Simulation summary

intermediate in the aqueous cleavage of the Zn-O bond of Zn(OH)(H2O)2-OIn(OH)2(H2O) (a cluster model of an oxide of In, Ga, Zn or Sn, such as IGZO or ITO) by HF with H3O⁺, 3 further explicit waters, etchant at 1 mol/L, its parts already together, a path on which the metal first binds the new group; at this point: with the bond whole and a new group other than water on the metal
functional: ωB97M-V/SMD//B3LYP-D4
Wiberg bond index of the Zn–O bond to the leaving group: 0.16
net atomic charge of the zinc centre from intrinsic atomic orbitals: 1.59 e
net atomic charge of the leaving O from IAO population analysis: -0.98 e
Zn-F Wiberg bond order (new bond): 0.21

first transition state in the aqueous cleavage of the Zn-O bond of Zn(OH)(H2O)2-OGa(OH)2(H2O) (a cluster model of an oxide of In, Ga, Zn or Sn, such as IGZO or ITO) by HF with H3O⁺, 3 further explicit waters, etchant at 1 mol/L, its parts already together, a path on which the metal first binds the new group; at this point: Zn-F forms
functional: ωB97M-V/SMD//B3LYP-D4
Wiberg bond index of the Zn–O bond to the leaving group: 0.17
net atomic charge of the zinc centre from intrinsic atomic orbitals: 1.58 e
net atomic charge of the leaving O from IAO population analysis: -0.97 e
Wiberg bond index (WBI) for the incipient Zn–F bond: 0.04

the intermediate in the aqueous cleavage of the Zn-O bond of Zn(OH)(H2O)2-OSn(OH)3 (a cluster model of an oxide of In, Ga, Zn or Sn, such as IGZO or ITO) by F⁻, 3 further explicit waters, etchant at 1 mol/L, a path on which the metal first binds the new group; at this point: with the bond whole and a new group other than water on the metal
functional: ωB97M-V/SMD//B3LYP-D4
Wiberg bond index of the Zn–O bond to the leaving group: 0.16
net atomic charge of the zinc centre from intrinsic atomic orbitals: 1.57 e
net atomic charge of the leaving O from IAO population analysis: -1.00 e
Zn-F Wiberg bond order (new bond): 0.18

intermediate in the aqueous cleavage of the Zn-O bond of Zn(OH)(H2O)2-OZn(OH)(H2O)2 (a cluster model of an oxide of In, Ga, Zn or Sn, such as IGZO or ITO) by F⁻, 3 further explicit waters, etchant at 1 mol/L, a path on which the metal first binds the new group; at this point: with the bond whole and a new group other than water on the metal
functional: ωB97M-V/SMD//B3LYP-D4
Wiberg bond index of the Zn–O bond to the leaving group: 0.16
net atomic charge of the zinc centre from intrinsic atomic orbitals: 1.55 e
net atomic charge of the leaving O from IAO population analysis: -1.11 e
Zn-F Wiberg bond order (new bond): 0.17

the intermediate in the aqueous cleavage of the Zn-O bond of Zn(OH)(H2O)2-OIn(OH)2(H2O) (a cluster model of an oxide of In, Ga, Zn or Sn, such as IGZO or ITO) by H3PO4, 3 further explicit waters, etchant at 1 mol/L, a path on which the metal first binds the new group; at this point: with the bond whole and a new group other than water on the metal
functional: ωB97M-V/SMD//B3LYP-D4
Wiberg bond index of the Zn–O bond to the leaving group: 0.17
net atomic charge of the zinc centre from intrinsic atomic orbitals: 1.57 e
net atomic charge of the leaving O from IAO population analysis: -1.03 e

intermediate in the aqueous cleavage of the Zn-O bond of Zn(OH)(H2O)2-OGa(OH)2(H2O) (a cluster model of an oxide of In, Ga, Zn or Sn, such as IGZO or ITO) by HF, 3 further explicit waters, etchant at 1 mol/L, a path on which the metal first binds the new group; at this point: with the bond whole and a new group other than water on the metal
functional: ωB97M-V/SMD//B3LYP-D4
Wiberg bond index of the Zn–O bond to the leaving group: 0.16
net atomic charge of the zinc centre from intrinsic atomic orbitals: 1.59 e
net atomic charge of the leaving O from IAO population analysis: -0.98 e
Zn-F Wiberg bond order (new bond): 0.19

second transition state in the aqueous cleavage of the Zn-O bond of Zn(OH)(H2O)2-OSn(OH)3 (a cluster model of an oxide of In, Ga, Zn or Sn, such as IGZO or ITO) by HF2⁻, 3 further explicit waters, etchant at 1 mol/L, a path on which the metal first binds the new group; at this point: Zn-F forms
functional: ωB97M-V/SMD//B3LYP-D4
Wiberg bond index of the Zn–O bond to the leaving group: 0.17
net atomic charge of the zinc centre from intrinsic atomic orbitals: 1.58 e
net atomic charge of the leaving O from IAO population analysis: -0.99 e
Wiberg bond index (WBI) for the incipient Zn–F bond: 0.04

first transition state in the aqueous cleavage of the Zn-O bond of Zn(OH)(H2O)2-OZn(OH)(H2O)2 (a cluster model of an oxide of In, Ga, Zn or Sn, such as IGZO or ITO) by NH2OH (by its O), 3 further explicit waters, etchant at 1 mol/L, a path on which the metal first binds the new group; at this point: Zn-O forms
functional: ωB97M-V/SMD//B3LYP-D4
Wiberg bond index of the Zn–O bond to the leaving group: 0.17
net atomic charge of the zinc centre from intrinsic atomic orbitals: 1.54 e
net atomic charge of the leaving O from IAO population analysis: -1.12 e

the first transition state in the aqueous cleavage of the Zn-O bond of Zn(OH)(H2O)2-OGa(OH)2(H2O) (a cluster model of an oxide of In, Ga, Zn or Sn, such as IGZO or ITO) by H2O2 (keeping its O-O bond), 3 further explicit waters, etchant at 1 mol/L, a path on which the metal first binds the new group; at this point: Zn-O forms and 2 H transfers
functional: ωB97M-V/SMD//B3LYP-D4
Wiberg bond index of the Zn–O bond to the leaving group: 0.15
net atomic charge of the zinc centre from intrinsic atomic orbitals: 1.56 e
net atomic charge of the leaving O from IAO population analysis: -0.96 e
Wiberg bond index (WBI) for the incipient Zn–O bond: 0.10

first transition state in the aqueous cleavage of the Zn-O bond of Zn(OH)(H2O)2-OZn(OH)(H2O)2 (a cluster model of an oxide of In, Ga, Zn or Sn, such as IGZO or ITO) by Cl⁻, 3 further explicit waters, etchant at 1 mol/L, a path on which the metal first binds the new group; at this point: Zn-Cl forms
functional: ωB97M-V/SMD//B3LYP-D4
Wiberg bond index of the Zn–O bond to the leaving group: 0.17
net atomic charge of the zinc centre from intrinsic atomic orbitals: 1.53 e
net atomic charge of the leaving O from IAO population analysis: -1.09 e
Wiberg bond index (WBI) for the incipient Zn–Cl bond: 0.05

third transition state in the aqueous cleavage of the Zn-O bond of Zn(OH)(H2O)2-OGa(OH)2(H2O) (a cluster model of an oxide of In, Ga, Zn or Sn, such as IGZO or ITO) by oxalic acid, 3 further explicit waters, etchant at 1 mol/L, a path on which the metal first binds the new group; at this point: H transfer
functional: ωB97M-V/SMD//B3LYP-D4
remark: a structure keeps a stray imaginary mode
Wiberg bond index of the Zn–O bond to the leaving group: 0.13
net atomic charge of the zinc centre from intrinsic atomic orbitals: 1.57 e
net atomic charge of the leaving O from IAO population analysis: -0.94 e

the first transition state in the aqueous cleavage of the Zn-O bond of Zn(OH)(H2O)2-OZn(OH)(H2O)2 (a cluster model of an oxide of In, Ga, Zn or Sn, such as IGZO or ITO) by F⁻, 3 further explicit waters, etchant at 1 mol/L, a path on which the metal first binds the new group; at this point: Zn-F forms
functional: ωB97M-V/SMD//B3LYP-D4
Wiberg bond index of the Zn–O bond to the leaving group: 0.19
net atomic charge of the zinc centre from intrinsic atomic orbitals: 1.54 e
net atomic charge of the leaving O from IAO population analysis: -1.16 e
Wiberg bond index (WBI) for the incipient Zn–F bond: 0.05